Simulation summary

With scalar-relativistic r2SCAN, we obtain for a pair of neutral Mg and Sr atoms in vacuum (in the lowest electronic state located) an energy of the next electron configuration found above the lowest at 2.8 Å separation of 0.14 eV, an energy of the next electron configuration found above the lowest at 3 Å separation of 0.11 eV, an energy of the next electron configuration found above the lowest at 3.25 Å separation of 0.39 eV, an energy of the next electron configuration found above the lowest at 3.5 Å separation of 0.63 eV and an energy of the next electron configuration found above the lowest at 3.75 Å separation of 0.84 eV. Calculations on gaseous MnBr(CO)5⁺ (doublet, cation of: bromopentacarbonylmanganese) with ωB97X-D3(BJ) (remark: a ground state's spin is unsure) yield a Hirshfeld charge on Mn of 0.07 e, a Hirshfeld charge on Br of -0.04 e, a lowest net charge of one carbonyl ligand from Hirshfeld population analysis of 0.19 e, a maximum Hirshfeld partial charge among the CO ligands of 0.22 e, a Hirshfeld spin population on the Mn atom of 0.86 and a Hirshfeld spin population on the Br atom of 0.15. With HSE06 on r2SCAN+rVV10 geometries, we obtain for rock-salt-structured MgO with Mg-site Be substitution (1 in 16 f.u.) ((001) thin film, +1% in-plane biaxial strain, Cm symmetry) (remark: not checked against measurements) a calculated bandgap of 6.37 eV. Calculations on the etch step (*N)2(*NCl)GaCl → the surface without it + GaCl(g) (GaCl leaving; once the site has reacted with 1 Cl2) on clean GaN(10-10) (0.99 nm² supercell) with r2SCAN+rVV10 (remark: not checked against measurements; a spin crossing wasn't calculated; it's only for a move to another site; the saddle may be that of another motion) yield an energy barrier of 3.40 eV and an overall reaction barrier, taken as the greatest climb from any state to a later one on the energy profile including desorption of 6.48 eV. With HSE06 (partly with r2SCAN force constants) + T-matrix and Boltzmann transport, we obtain for Ti<sub>Al</sub> in AlN (aluminum nitride) (+1 charge state, excluding phonon scattering by free carriers, isotropic average) (remark: the same calculation in r2SCAN missed its lab check on dopants that give free carriers; the defect's scattering is probably a little low) a 300 K lattice thermal conductivity at a defect density of 1E17 cm-3 of 340 W m⁻¹ K⁻¹, a 300 K lattice thermal conductivity at a defect density of 1E18 cm-3 of 338 W m⁻¹ K⁻¹, a phononic thermal conductivity at room temperature with 1 × 10¹⁹ defects per cubic centimetre of 319 W m⁻¹ K⁻¹, a phononic thermal conductivity at room temperature with 1 × 10²⁰ defects per cubic centimeter of 229 W m⁻¹ K⁻¹ and a lattice part of the thermal conductivity at room temperature with 1 × 10²¹ defects per cm³ of 98.9 W m⁻¹ K⁻¹. Calculations on ferroelectric orthorhombic (Pca2_1) Hf<sub>0.25</sub>Zr<sub>0.75</sub>O<sub>2</sub> with 3.12% uncompensated oxygen vacancies (per O site) (0 GPa, Zr<sub>24</sub>Hf<sub>8</sub>O<sub>62</sub> quasirandom supercell, single configuration) with GGA-PBEsol (remark: not checked against measurements) yield a Hill bulk modulus, B<sub>H</sub> of 202 GPa and a polycrystalline shear modulus in the Hill approximation of 103 GPa. Calculations on the reaction Cl* + H* → HCl(g) (recombinative desorption) at neighbouring atoms of two dimers in one row (Si-Cl and Si-H) on otherwise clean Si<sub>0.25</sub>Ge<sub>0.75</sub>(001)-2×1 (surface cell area 2.51 nm²) with r2SCAN+rVV10 (remark: one random arrangement of the alloy) yield a change in zero-point energy on reaction to the separated products of -0.08 eV. Calculations on B3-type GaN with Sc at 20.8% cation-site occupancy (0 GPa, Ga<sub>38</sub>Sc<sub>10</sub>N<sub>48</sub> quasirandom supercell, single configuration) with r²SCAN yield a cell parameter a of 4.577 angstrom. Calculations on a free-standing 1.31 nm diameter [111] nanowire of Ag (Fm-3m) (55 atoms per repeat, 300 K, current along the wire) with RPBE on rescaled r2SCAN geometries (remark: not checked against measurements; the k-mesh may miscount a channel) yield a ballistic conductance at -0.2 eV relative to the Fermi level of 8.21 G₀, a ballistic conductance at -0.1 eV relative to the Fermi level of 9.56 G₀, a ballistic conductance at +0.1 eV relative to the Fermi level of 9.03 G₀ and a ballistic conductance at +0.2 eV relative to the Fermi level of 10.4 G₀. With CCSD(T)//ωB97X-D3(BJ), we obtain for dissociative electron attachment to gas-phase GeFCl yielding F⁻ and GeCl (remark: not checked against measurements) an E<sub>th</sub> (thermochemical, 0 K) of 2.10 eV. Calculations on P42/nmc-phase ZrO<sub>2</sub> with 6.25% Al cation substitution, charge-compensated by vacancies on 1.56% of O sites, plus uncompensated vacancies on another 1.56% of O sites (0 GPa, Zr<sub>30</sub>Al<sub>2</sub>O<sub>62</sub> quasirandom supercell, single configuration) with GGA-PBEsol (remark: the same calculation in r2SCAN+rVV10 missed its lab check) yield an ε<sub>r</sub>^S (static, mean) of 43.9, a lowest principal low-frequency permittivity at constant strain, electronic plus ionic of 21.3, a second-largest principal static permittivity at constant strain of 50.4 and a highest principal static k value at fixed strain of 59.9. With LC-ωPBE-D3(BJ)/SMD//B3LYP-D4, we obtain for the aqueous cleavage of the Si-N bond of Si(NH2)2(OH)-NHSiH3 (a cluster model of silicon nitride) by NH2OH (by its O) (3 further explicit waters, etchant at 1 mol/L, an alternative to the lowest path found, associative path) (remark: this method missed its lab check; ωB97M-V's Si-N barriers are far below those from measured etch rates) a Gibbs free energy barrier at 25 °C (largest rise from the reactants or any preceding minimum) of 65.2 kJ/mol. With r²SCAN, we obtain for SnO2 (P42/mnm) with Br on 2.08% of the O sites (1.1×10²¹ cm⁻³) (periodic array of neutral dopants, at the undoped r2SCAN lattice, site symmetry m, no spin-orbit coupling) (remark: the same calculation in HSE06 missed its lab check; another form is close in energy, and other methods may prefer it) an E<sub>F</sub> − E<sub>VBM</sub> of 3.097 eV, a doping-induced increase in optical bandgap of 1.503 eV, an electron optical effective mass of 0.407 mₑ and a bare free-carrier plasmon energy of 1.97 eV. Calculations on a surface O atom (bonded to H and Hf, and to Sn of the adsorbate; 0.1 Å above the adsorbate-free surface's top heavy atom) beside reacted Sn(NMe2)4 (turned into C8H25N4Sn (with H from the slab, on Hf and O)) on hydroxylated monoclinic HfO2(-111), with 2.3 terminal OH and 2.3 bridging OH per nm² (coverage 0.76 per nm²) with r2SCAN on r2SCAN+rVV10 geometries (remark: other products may be lower) yield a ground-state Bader charge of O of -1.29 e and an O Bader charge (core-hole state, incl. hole charge) of -0.82 e. With r2SCAN with semicore states, we obtain for an O atom (bonded to 1 In and 2 Zn at 1.88 to 2.09 Å) in a-In-Zn-O (cation ratio In:Zn = 1:5) (defect-free, melt-quenched sample 1) (remark: such values missed their lab check; a learned potential made the glass) a ¹⁷O quadrupolar coupling constant C_Q of 3.77 MHz. Calculations on an Be atom occupying an W site in amorphous W<sub>2</sub>N (unweighted average over sites) with RPBE on r2SCAN geometries (remark: not checked against measurements; a learned potential made the glass; some hops end in hardly any well; sites were chosen for an easy hop of the host's atom) yield a vacancy-mediated migration barrier into an adjacent W vacancy of 0.78 eV. Calculations on an O atom (neighbours In at 2.06 Å (which has 5 O), In at 2.06 Å (5 O), In at 2.10 Å (5 O); 3.3 Å from the defect) at an O vacancy (charge 0; the missing O was bonded to 2 In and 1 Ga; nearest metals Ga at 1.6 Å, In at 1.7 Å, In at 2.5 Å, In at 3.5 Å and In at 3.5 Å) in amorphous InGaZnO<sub>4</sub> cooled from the melt at 270 K/ps (broadened by 1 eV, energy scale aligned to the experimental peak of ZnO) with LAK with a full core hole on r2SCAN geometries (remark: not checked against measurements; a learned potential made the glass) yield an O K-edge absorption cross section at the 1st of 3 peaks of 0.76 Mb, an absolute height of the 2nd of 3 peaks in the oxygen K-edge absorption spectrum of 0.66 Mb and a σ<sub>peak</sub> (O K-edge XAS, peak 3 of 3) of 0.44 Mb. With ωB97M-V//PBE0-D3(BJ), we obtain for the gas-phase reaction PHMe2 → PMe2 + H a ΔH<sub>diss</sub>(298 K) of the bond of 336.0 kJ/mol, a Gibbs free energy change of the reaction at 298 K and 1 bar of 302 kJ/mol, a Gibbs free energy change of the reaction at 500 K and 1 bar of 278 kJ/mol and a Gibbs free energy change of the reaction at 700 K and 1 bar of 253 kJ/mol. Calculations on a pair of neutral Xe and Os atoms in vacuum (for the lowest-energy unrestricted determinant found) with scalar-relativistic r2SCAN yield a net number of unpaired electrons at 2.8 Å of 4, a net number of unpaired electrons at 3 Å of 4 and a net number of unpaired electrons at 3.25 Å of 4. Calculations on the reaction MoO2(acac)* → MoO(acac)* + O* on Mo(110) (acac: acetylacetonate) with optB88-vdW//rev-vdW-DF2 (remark: this method puts whole depositions too far uphill) yield a ΔE<sub>rxn</sub> (species adsorbed separately) of -1.00 eV. Calculations on few-layer MoSe<sub>2</sub> (N = 4, stacking order AbA BcB CbC AcA) (stacking order: bottom → top, anions: uppercase) with rev-vdW-DF2 (remark: not checked against measurements) yield a Δz between the facing atomic planes of layers 1 and 2 (bottom layer = 1) of 3.154 angstrom, a Δz between the facing atomic planes of layers 2 and 3 (bottom layer = 1) of 3.163 angstrom and a Δz between the facing atomic planes of layers 3 and 4 (bottom layer = 1) of 3.154 angstrom. With rev-vdW-DF2//r2SCAN+rVV10, we obtain for acetic acid adsorbed on pristine TiN(100) (1.16 nm² surface unit cell) (remark: not checked against measurements; its electronic state is in doubt) an energy of molecular adsorption, with negative values meaning bound of -1.04 eV. Calculations on one H2O molecule in BPSG oxide with atomic ratios B/Si = 3/14 and P/Si = 2/14 (simulation cell Si<sub>28</sub>B<sub>6</sub>P<sub>4</sub>O<sub>75</sub>) (one cell's bottleneck, 6 Si/3 B/1 P/10 O ring, center 1.98 Å from nearest pristine-glass atom, min. contact 1.77 Å (H–O)) with PBE0-D3(BJ) on r2SCAN+rVV10 geometries (remark: not checked against measurements; the glass is a bond-switching model) yield a bottleneck energy of the easiest permeation path through the glass, relative to the permeant in vacuum of 0.22 eV and a diffusion activation energy E<sub>D</sub> (maximum along the most favourable pathway through the glass, measured from the most stable site) of 0.92 eV. With r²SCAN, we obtain for V on Ru's site at the coherent twin boundary on (10-12) in Ru (P63/mmc) (remark: not checked against measurements) a segregation energy at the smaller site in the fault plane (negative = bound) of -0.407 eV.